Simulation summary

Cd2Al3GaTe8 [C2]
functional: PBEsol
hole mass (harmonic mean over directions): 0.268 m_e

tetragonal ordered MgSn$_{0.5}$Si$_{0.5}$As$_{2}$ [I$\bar{4}$]
functional: LDA
hole mass (harmonic mean over directions): 0.247 m_e

monoclinic C$_{14}$H$_{24}$Si$_{2}$ [C2/m]
functional: rVV10
remark: doubtful
hole mass (harmonic mean over directions): 2.766 m_e

cubic Cs$_{2}$SiH$_{6}$ [Fm$\bar{3}$m], uniaxial ε_[001] = +2%, ε$_{⊥}$ = 0
functional: MS2
remark: doubtful
hole mass (harmonic mean over directions): 2.134 m_e